DFT results

With r2SCAN, we obtain for chalcopyrite zinc silicon diphosphide (temperature: 300, grain: 20) a lattice contribution to the thermal conductivity at 300 K, maximized over direction (Boltzmann equation, r2SCAN functional) of 27.97 W m-1 K-1, an isotropic average of the lattice thermal conductivity tensor at 300 K without isotopic disorder (phonon Boltzmann equation, r2SCAN meta-GGA) of 28.71 W m-1 K-1, a Γ_4ph/Γ_total of heat-carrying phonons at 300 K (r2SCAN, BTE) of 5.8 %, a Λ50 at 300 K (phonon BTE, r2SCAN) of 516.6 nm, a r2SCAN phonon thermal conductivity in the a direction at 300 K from Boltzmann transport theory of 27.63 W m-1 K-1 and a component of the lattice thermal conductivity tensor along b at 300 K (DFT-r2SCAN, BTE) of 27.63 W m-1 K-1. With r2SCAN, we obtain for sillimanite (Al2SiO5) (Pnma) (temperature: 300) a lattice contribution to the thermal conductivity at 300 K, maximized over direction (Boltzmann equation, r2SCAN functional) of 28.39 W m-1 K-1, an isotropic average of the lattice thermal conductivity tensor at 300 K without isotopic disorder (phonon Boltzmann equation, r2SCAN meta-GGA) of 18.83 W m-1 K-1, a Γ_4ph/Γ_total of heat-carrying phonons at 300 K (r2SCAN, BTE) of 8.4 %, a Λ50 at 300 K (phonon BTE, r2SCAN) of 55.0 nm, a r2SCAN phonon thermal conductivity in the a direction at 300 K from Boltzmann transport theory of 13.33 W m-1 K-1 and a component of the lattice thermal conductivity tensor along b at 300 K (DFT-r2SCAN, BTE) of 14.04 W m-1 K-1. Experimentally, it has a thermal conductivity of 9.1 W/(m K) (sillimanite, dense, approximate). Calculations on LiGaGeSi4As2 (R3m, no. 160) (temperature: 300) with r²SCAN+rVV10 yield a lattice contribution to the thermal conductivity at 300 K, maximized over direction (Boltzmann equation, r2SCAN functional) of 31.23 W m-1 K-1, an isotropic average of the lattice thermal conductivity tensor at 300 K without isotopic disorder (phonon Boltzmann equation, r2SCAN meta-GGA) of 23.69 W m-1 K-1, a Γ_4ph/Γ_total of heat-carrying phonons at 300 K (r2SCAN, BTE) of 11.6 %, a Λ50 at 300 K (phonon BTE, r2SCAN) of 104.9 nm, a r2SCAN phonon thermal conductivity in the a direction at 300 K from Boltzmann transport theory of 31.23 W m-1 K-1 and a component of the lattice thermal conductivity tensor along b at 300 K (DFT-r2SCAN, BTE) of 31.23 W m-1 K-1. Calculations on barium tritelluride (BaTe3) (P-42_1m, no. 113) (temperature: 300) with r²SCAN+rVV10 yield a lattice contribution to the thermal conductivity at 300 K, maximized over direction (Boltzmann equation, r2SCAN functional) of 0.96 W m-1 K-1, an isotropic average of the lattice thermal conductivity tensor at 300 K without isotopic disorder (phonon Boltzmann equation, r2SCAN meta-GGA) of 0.84 W m-1 K-1, a Γ_4ph/Γ_total of heat-carrying phonons at 300 K (r2SCAN, BTE) of 9.4 %, a Λ50 at 300 K (phonon BTE, r2SCAN) of 8.1 nm, a r2SCAN phonon thermal conductivity in the a direction at 300 K from Boltzmann transport theory of 0.77 W m-1 K-1 and a component of the lattice thermal conductivity tensor along b at 300 K (DFT-r2SCAN, BTE) of 0.77 W m-1 K-1. With r2SCAN, we obtain for cristobalite-type phosphoryl nitride (I2_12_12_1, no. 24) (temperature: 300) a lattice contribution to the thermal conductivity at 300 K, maximized over direction (Boltzmann equation, r2SCAN functional) of 63.10 W m-1 K-1, an isotropic average of the lattice thermal conductivity tensor at 300 K without isotopic disorder (phonon Boltzmann equation, r2SCAN meta-GGA) of 56.34 W m-1 K-1, a Γ_4ph/Γ_total of heat-carrying phonons at 300 K (r2SCAN, BTE) of 7.0 %, a Λ50 at 300 K (phonon BTE, r2SCAN) of 57.2 nm, a r2SCAN phonon thermal conductivity in the a direction at 300 K from Boltzmann transport theory of 54.05 W m-1 K-1 and a component of the lattice thermal conductivity tensor along b at 300 K (DFT-r2SCAN, BTE) of 63.10 W m-1 K-1. With r2SCAN, we obtain for HfSnO4 (P2_1/c, no. 14) a lattice contribution to the thermal conductivity at 300 K, maximized over direction (Boltzmann equation, r2SCAN functional) of 12.39 W m-1 K-1. Calculations on NbTcS4 (Pmma, no. 51) (temperature: 300) with r²SCAN+rVV10 yield a lattice contribution to the thermal conductivity at 300 K, maximized over direction (Boltzmann equation, r2SCAN functional) of 75.08 W m-1 K-1, an isotropic average of the lattice thermal conductivity tensor at 300 K without isotopic disorder (phonon Boltzmann equation, r2SCAN meta-GGA) of 49.42 W m-1 K-1, a Γ_4ph/Γ_total of heat-carrying phonons at 300 K (r2SCAN, BTE) of 2.4 %, a Λ50 at 300 K (phonon BTE, r2SCAN) of 127.9 nm, a r2SCAN phonon thermal conductivity in the a direction at 300 K from Boltzmann transport theory of 3.35 W m-1 K-1 and a component of the lattice thermal conductivity tensor along b at 300 K (DFT-r2SCAN, BTE) of 75.08 W m-1 K-1. With r²SCAN+rVV10, we obtain for KAl3SnP4 (P3m1) a lattice contribution to the thermal conductivity at 300 K, maximized over direction (Boltzmann equation, r2SCAN functional) of 15.70 W m-1 K-1. With r2SCAN, we obtain for Ca2SeS (R-3m, no. 166) (temperature: 300) a lattice contribution to the thermal conductivity at 300 K, maximized over direction (Boltzmann equation, r2SCAN functional) of 9.98 W m-1 K-1, an isotropic average of the lattice thermal conductivity tensor at 300 K without isotopic disorder (phonon Boltzmann equation, r2SCAN meta-GGA) of 10.44 W m-1 K-1, a Γ_4ph/Γ_total of heat-carrying phonons at 300 K (r2SCAN, BTE) of 11.2 %, a Λ50 at 300 K (phonon BTE, r2SCAN) of 27.1 nm, a r2SCAN phonon thermal conductivity in the a direction at 300 K from Boltzmann transport theory of 9.98 W m-1 K-1 and a component of the lattice thermal conductivity tensor along b at 300 K (DFT-r2SCAN, BTE) of 9.98 W m-1 K-1. With r2SCAN, we obtain for AuAlO2 (R-3m, no. 166) (temperature: 300) a lattice contribution to the thermal conductivity at 300 K, maximized over direction (Boltzmann equation, r2SCAN functional) of 40.30 W m-1 K-1, an isotropic average of the lattice thermal conductivity tensor at 300 K without isotopic disorder (phonon Boltzmann equation, r2SCAN meta-GGA) of 38.42 W m-1 K-1, a Γ_4ph/Γ_total of heat-carrying phonons at 300 K (r2SCAN, BTE) of 12.5 %, a Λ50 at 300 K (phonon BTE, r2SCAN) of 47.3 nm, a r2SCAN phonon thermal conductivity in the a direction at 300 K from Boltzmann transport theory of 40.30 W m-1 K-1 and a component of the lattice thermal conductivity tensor along b at 300 K (DFT-r2SCAN, BTE) of 40.30 W m-1 K-1. With r²SCAN+rVV10, we obtain for CuCdMnPtO6 (Pmmm, no. 47) (temperature: 300) (remark: without scattering by electrons or spins) a lattice contribution to the thermal conductivity at 300 K, maximized over direction (Boltzmann equation, r2SCAN functional) of 21.76 W m-1 K-1, an isotropic average of the lattice thermal conductivity tensor at 300 K without isotopic disorder (phonon Boltzmann equation, r2SCAN meta-GGA) of 15.23 W m-1 K-1, a r2SCAN phonon thermal conductivity in the a direction at 300 K from Boltzmann transport theory of 12.95 W m-1 K-1, a component of the lattice thermal conductivity tensor along b at 300 K (DFT-r2SCAN, BTE) of 21.76 W m-1 K-1 and a κL,c(300 K) from DFT (r2SCAN) + phonon BTE of 10.19 W m-1 K-1. Calculations on La3Au3Bi3As (R3c) (temperature: 300) with r2SCAN yield a lattice contribution to the thermal conductivity at 300 K, maximized over direction (Boltzmann equation, r2SCAN functional) of 1.14 W m-1 K-1, an isotropic average of the lattice thermal conductivity tensor at 300 K without isotopic disorder (phonon Boltzmann equation, r2SCAN meta-GGA) of 1.04 W m-1 K-1, a Γ_4ph/Γ_total of heat-carrying phonons at 300 K (r2SCAN, BTE) of 7.1 %, a Λ50 at 300 K (phonon BTE, r2SCAN) of 53.7 nm, a r2SCAN phonon thermal conductivity in the a direction at 300 K from Boltzmann transport theory of 0.99 W m-1 K-1 and a component of the lattice thermal conductivity tensor along b at 300 K (DFT-r2SCAN, BTE) of 0.99 W m-1 K-1.